Calculated properties

crystal & symmetry & system & functional & remark & result \\
\hline
CrHfCN & P4/mmm & substitutional W on the Hf site, sublattice concentration 1/8 & HISS & - & net spin magnetization integrated over the cell 0.001 μ_B; maximum local spin moment 2.695 μ_B \\
Ga$_4$VO$_8$ & C2/m & substitutional Sn on the Ga site (4-fold site), sublattice concentration 1/8 & DFT (r2SCAN) & - & net spin magnetization integrated over the cell 3 μ_B; maximum local spin moment 1.281 μ_B \\
ordered Cd$_{0.75}$Zn$_{0.25}$S & Cc & neutral Zn vacancy, 32-atom supercell & r2SCAN+D3(BJ)-ATM & doubtful: the moment doesn't fit the electron count, so bands are partly filled on this k-mesh & net spin magnetization integrated over the cell 1.769 μ_B; maximum local spin moment 0.273 μ_B \\
MgNi$_2$IrO$_6$ & R3 & neutral Ni vacancy (site 2 of 2), 40-atom supercell & r2SCAN+rVV10 & - & net spin magnetization integrated over the cell 8 μ_B; maximum local spin moment 1.256 μ_B \\
ordered In$_{0.2}$Ga$_{0.2}$Al$_{0.6}$N & Cm & neutral Al vacancy (site 3 of 3), 30-atom supercell & DFT (r2SCAN) & - & net spin magnetization integrated over the cell 3 μ_B; maximum local spin moment 0.575 μ_B \\
BaTeI & C2/m & Se substituting for I, 1 in 10 & HSE12 & doubtful & net spin magnetization integrated over the cell 1 μ_B \\
zinc-blende InP & F$\bar{4}$3m & substitutional Ni on the In site, sublattice concentration 1/16 & DFT (PBEsol) & doubtful: the moment doesn't fit the electron count, so bands are partly filled on this k-mesh & net spin magnetization integrated over the cell 1.692 μ_B; maximum local spin moment 0.681 μ_B \\
beta-Lu$_2$Si$_2$O$_7$ & - & substitutional H on the O site (site 3 of 3), sublattice concentration 1/28 & r2SCAN+rVV10 & - & net spin magnetization integrated over the cell 1 μ_B; maximum local spin moment 0.096 μ_B \\
Li$_2$MnBr$_4$ & Cmmm & substitutional Cd on the Li site, sublattice concentration 1/8 & DFT (r2SCAN) & doubtful & net spin magnetization integrated over the cell 19 μ_B \\
Sr$_2$FeNbO$_6$ & P2$_1$/c & neutral Sr antisite on the Nb site, 40-atom supercell & DFT (r2SCAN) & not the ground state; doubtful: the run may have ended in a false, metastable or unconverged electronic or spin state & net spin magnetization integrated over the cell 13 μ_B; maximum local spin moment 3.282 μ_B \\
ordered Hg$_{0.2}$Zn$_{0.8}$Te & I$\bar{4}$m2 & substitutional Bi on the Te site (site 1 of 3), sublattice concentration 1/25 & r2SCAN+D3(BJ) & doubtful & net spin magnetization integrated over the cell 0.284 μ_B; maximum local spin moment 0.044 μ_B \\
NaNiSO$_4$F & C2/c & neutral Na vacancy, 32-atom supercell & DFT (r2SCAN) & not the ground state & net spin magnetization integrated over the cell 7 μ_B; maximum local spin moment 1.625 μ_B \\